With r²SCAN ΔSCF on HSE06 geometries, we obtain for an O atom (bonded to 3 Al at 1.81 to 1.87 Å; 2.6 Å from the defect's centre; 1.5 Å into the amorphous Al2O3 from the interface) at an O vacancy with added F (charge +1; 1.0 Å into the amorphous InGaZn4O7 from the interface) in a stack of amorphous Al2O3 on amorphous InGaZn4O7 (remark: atoms' shifts narrowly missed their lab check; one small model of the interface; includes a wider rearrangement of the stack) an O 1s chemical shift from the average binding energy in the bulk-like region of the amorphous Al2O3 in the absence of the defect of 0.85 eV. Calculations on an O atom (bonded to C and Ru, and to Ru of the surface; O-C 1.39 Å, O-Ru 2.08 Å, O-surface Ru 2.04 Å) of intact adsorbed Ru(acac)3 on bare Ru(0001) (coverage 0.63 per nm²) with r²SCAN ΔSCF on r²SCAN+rVV10 geometries (remark: not checked against measurements; partly dissociated, with a bond stretched by over 18%) yield an O 1s BE shift from O with 2 bonded H neighbors in H2O vapor (WF of the adsorbate-free surface added) of -3.68 eV, an initial-state O 1s binding energy shift (vs. O bound to 2 H in gaseous H2O, work function of the adsorbate-free surface added) of 1.84 eV and a final-state (FS) term of the O 1s CLS (ref. O bound to 2 H in H2O gas, adsorbate-free surface WF added) of -5.52 eV.